Computed values

Calculations on rhombohedral strontium cadmium oxide (Sr2Cd3O5) [R3m] with HSE06 yield a V/N of 17 Å3/atom.
With HSE06, we obtain for tetragonal KIBr2 [P4/mmm] a theoretical minimum vertical gap between the valence and conduction bands of 1.84 eV.
Calculations on trigonal cesium strontium magnesium bromide (Cs2SrMgBr6) [P-3m1] with r2SCAN+rVV10 yield a V/N of 37 Å3/atom.
Calculations on orthorhombic Li-Mg-Ga compound LiMgGa [Pnma] with r²SCAN yield a V/N of 17 Å3/atom.
With HSE06, we obtain for orthorhombic CsTa2O5F [Imma] a theoretical band gap Eg of 4.5 eV.
Calculations on ScZr3Cd4 [I4/mmm] with r²SCAN (remark: the magnetic order is undecided) yield a magnetic moment of 0.0 Bohr magnetons per atom.
Calculations on tetragonal strontium tin phosphide (SrSnP) [P4/nmm] with r2SCAN+rVV10 yield a maximum directional plasma frequency ωp,max of 4.91 eV and a plasma frequency anisotropy (ωp,max − ωp,min) of 3.06 eV.
Calculations on orthorhombic potassium copper zirconium telluride (KCuZrTe3) [Cmcm] with HSE06 yield a theoretical band gap Eg of 0.2 eV.